DFT results

At the r2SCAN+SOC level, a neutral Zr-site vacancy (v_{Zr}) in trigonal Mo₂N₆V₃Zr (space group P3m1, #156) (48-atom cell) shows a density of states within about 0.4 eV of the Fermi level of 0.542 states/eV per atom. According to hybrid DFT (HSE06), neutral H in an interstitial position (Hᵢ) in tetragonal Au₂CaGe₂ (space group I4/mmm, #139) (25-atom cell) has a density of states within about 0.4 eV of the Fermi level of 0.256 states/eV per atom. At the OFR2 level, a Sb dopant on a Te site (SbTe) in tetragonal Co₂CuTe₄ (space group I4₁/amd, #141) (1 in 16) shows a density of states within about 0.4 eV of the Fermi level of 0.403 states/eV per atom. According to hybrid DFT (HSE06), a Sb dopant on an As site (SbAs) in tetragonal AsIn₂La₅ (space group I4/mcm, #140) (1 in 4) has a density of states within about 0.4 eV of the Fermi level of 0.765 states/eV per atom. According to DFT (r2SCAN), VTi3C3N (space group R3m) has a density of states within about 0.4 eV of the Fermi level of 0.324 states/eV per atom. According to DFT (r2SCAN), a Mo dopant on a Ti site (MoTi) in tetragonal SbTa₂Ti (space group P4₂/mmc, #131) (1 in 8) has a density of states within about 0.4 eV of the Fermi level of 0.837 states/eV per atom. According to DFT (PBEsol), a neutral Se-on-Pd antisite in Pd2Se3 (space group R-3c) (30-atom cell) has a density of states within about 0.4 eV of the Fermi level of 0.516 states/eV per atom. According to r2SCAN+D3(BJ), neutral antisite Si on the Bi sublattice (SiBi) in orthorhombic BiSc₅Si₂ (space group Fmmm, #69) (32-atom cell) has a density of states within about 0.4 eV of the Fermi level of 1.066 states/eV per atom. At the DFT (PBEsol) level, Ca3Ga3Si (space group P-1) shows a density of states within about 0.4 eV of the Fermi level of 0.521 states/eV per atom. At the r2SCAN+D3(BJ)+SOC level, a neutral Se vacancy in NbWS3Se (space group Pm) (36-atom cell) shows a density of states within about 0.4 eV of the Fermi level of 0.338 states/eV per atom. According to optPBE-vdW, ScZr2Al (space group P4/mmm) has a density of states within about 0.4 eV of the Fermi level of 0.990 states/eV per atom. At the LDA (VWN) level, the neutral Sr self-interstitial (Srᵢ) in tetragonal In₈Sr (space group I4/mmm, #139) (27-atom cell) (remark: doubtful: the cells may differ in a second way, such as a distortion that only some of them made, so their differences needn't come from the stated change) shows a density of states within about 0.4 eV of the Fermi level of 0.448 states/eV per atom.